Computed values

| Formula | Space group | System | experiment | Theory | Calculated electronic band gap [eV] |
|---|---|---|---|---|---|
| (11-20)-oriented α-GeTe surface | - | 8.4 Å film | bulk GeTe (R3m): optical gap 0.5 eV | HSE06@PBE | 1.07 |
| yttrium tantalum oxide YTaO4 | I-4m2 | (100) surface plane, 4.0 Å film | bulk YTaO4 (phase not stated): optical gap 5.1 eV (absorbance spectrum) | HSE06@PBE | 6.02 |